Calculated properties

compound & symmetry & method & remark & result \\
\hline
MgGa$_{2}$N$_{2}$F$_{2}$ & #216 & HSE06@PBE & - & calculated E$_{gap}$ 1.37 eV \\
CaPbTi$_{2}$O$_{6}$ & #25 & GGA-PBEsol & doubtful & hole effective mass (harmonic mean over directions) 1.385 mₑ \\